Simulation summary

formula; symmetry; theory; remark; energy of mixing from Rh2Co8Pt and Ni2Co8Pt in the C2/m structure [meV/atom]
Co8 Ni1 Pt1 Rh1; Cm; HSE06 hybrid DFT; doubtful: it includes the strain energy of another functional's geometry; -13.06